Simulation summary

Calculations on orthorhombic CrAsS3 (space group Pnma, no. 62) with r²SCAN+rVV10 yield a C11 of 50.8 GPa, a C12 of 31.2 GPa, a C13 of 22.1 GPa, a C22 of 137 GPa, a C23 of 23.5 GPa and a C33 of 37.8 GPa.

With DFT-r2SCAN, we obtain for monoclinic Ba6RhIn2 (space group P21/c, no. 14) a C46 of 0.4 GPa.